## tetragonal Ni-Cd-Al compound Ni4Cd3Al (I4/mmm)
HSE06 results
remark: without LO-TO splitting
maximum zone-center phonon frequency (no LO-TO splitting): 259 cm-1

## tetragonal V-Zn-Ga compound VZnGa2 (I-4m2)
HSE06 results
calculated electronic band gap: 0.00 eV

## trigonal HfSn4Se10 (hafnium tin selenide) (P-3m1), +0.75% (0001) biaxial strain
rev-vdW-DF2 results
mh* (harmonic average over directions): 0.532 m₀
strain energy: 1.011 meV/atom
average in-plane normal stress (+ tensile, − compressive): 0.839 GPa

## orthorhombic SrAgAs (strontium silver arsenide) (Immm)
PET-MAD-S 1.6 (machine-learned potential) results
remark: without LO-TO splitting
maximum zone-center phonon frequency (no LO-TO splitting): 185 cm-1